First-principles data

We ran PET-MAD-S 1.6 (machine-learned potential) on tetragonal In3GaTe4 (I422) and found that its mean atomic volume is 32.2 Å³/atom. When the (010) surface of WTiO4 (Cmmm) (13.9 Å film) is calculated with GGA-PBE, the DOS within ~0.2 eV of EF is 0.684 states/eV per atom. We ran PBE+D3(BJ) on monoclinic SnPtS3Se (Pm) and found that its electron effective mass m* is 0.74 m_e. We ran GGA-PBEsol on the (110) surface of HfZrNbN3 (I4mm) (6.7 Å film) and found that its work function is 2.57 eV.